First-principles data

MACE-MPA-0 (machine-learned potential) run on MgSn2As2 in R-3m finished: volume = 24.6 Å³/atom
vdW-DF run on tetragonal zirconium rhodium platinum silicide Zr2RhPt3Si4 in P-4m2 finished: density of states within about 0.4 eV of the Fermi level = 0.284 states/eV per atom
EAM (force field) run on CoPd2Ni4 in R3m finished: lowest optical phonon at the zone centre (negative if imaginary) = 48.18 cm⁻¹
r²SCAN+SOC run on TaNbAgS4, sheet finished: density of states within about 0.4 eV of the Fermi level = 0.391 states/eV per atom
HISS run on rhombohedral Cd3Hg2S2Te3(11-20) slab in R3m, 4.4 Å thin film finished: calculated band gap = 2.70 eV
r²SCAN+rVV10 run on TaWS2Se2 in P3m1 finished: density of states within about 0.4 eV of the Fermi level = 0.347 states/eV per atom
PET-OMat-S (machine-learned potential) run on rhombohedral intermetallic CoPdNi5(11-20) slab in R3m, 6.3 Å thin film finished: surface energy = 2.08 J/m2
DFT-HSE06 run on tetragonal palladium copper arsenide Pd6CuAs(100) slab in I4/mmm, 8.1 Å thin film finished: work function = 4.90 eV
optB86b-vdW run on Ca2Cu2PAs in P-6m2, (11-20) surface, 6.1 Å film finished: ionization energy = 4.29 eV
TM run on orthorhombic In2AlGaNAs3 in Aem2 (remark: doubtful: it includes the strain energy of another functional's geometry) finished: energy of formation = -0.20 eV/atom
DFT-PBEsol run on rhombohedral SrCaRuCuO6 in R3 (remark: doubtful: the cell and its end members may not have kept one structure) finished: energy of mixing from Ca2RuCuO6 and Sr2RuCuO6 in the R3 structure = 8.554 meV/atom
DFT-PBEsol run on orthorhombic Ba4SbAsH2 in Imma finished: mean electron mass = 0.20 m_e